SrBeSbH in P3m1; r2SCAN+D3(BJ)-ATM; mean clamped-ion dielectric constant 8.551; orientationally averaged refractive index in the long-wavelength limit 2.924
Mg2ZnIn2Se6 in P1; GGA-PBEsol (remark: doubtful); mean clamped-ion dielectric constant 6.733; orientationally averaged refractive index in the long-wavelength limit 2.595
CsH2I in Pmmn; EV93; mean clamped-ion dielectric constant 2.618; orientationally averaged refractive index in the long-wavelength limit 1.618
ordered In0.2Al0.8Sb in I-4m2, -0.8% biaxial strain parallel to (001); GGA-PBEsol (remark: doubtful); mean clamped-ion dielectric constant 12.71; orientationally averaged refractive index in the long-wavelength limit 3.566
K2HgBr3Cl in Cm; EV93; mean clamped-ion dielectric constant 3.150; orientationally averaged refractive index in the long-wavelength limit 1.775
InGeO3 in P-31m; r²SCAN; mean clamped-ion dielectric constant 3.837; orientationally averaged refractive index in the long-wavelength limit 1.959
Sr4Sb2O in I4mm, ε_biax = +2.4% in the (001) plane, all other strains zero; GGA-PBEsol (remark: doubtful); mean clamped-ion dielectric constant 8.575; orientationally averaged refractive index in the long-wavelength limit 2.928
BeAg2SiSe4 in I-4; r²SCAN; mean clamped-ion dielectric constant 6.875; orientationally averaged refractive index in the long-wavelength limit 2.622
Lu2NbPO8 in P-42m; r²SCAN; mean clamped-ion dielectric constant 4.124; orientationally averaged refractive index in the long-wavelength limit 2.031; double refraction (ne − no) 0.093
LaTiTaO6 in P-31c, +1% biaxial strain in the (0001) plane; HLE16; mean clamped-ion dielectric constant 5.403; orientationally averaged refractive index in the long-wavelength limit 2.325; double refraction (ne − no) -0.245
AlGa3GeO8 in Cm; r²SCAN; mean clamped-ion dielectric constant 3.466; orientationally averaged refractive index in the long-wavelength limit 1.862
Zn5S3TeSe in P1; r²SCAN; mean clamped-ion dielectric constant 6.174; orientationally averaged refractive index in the long-wavelength limit 2.485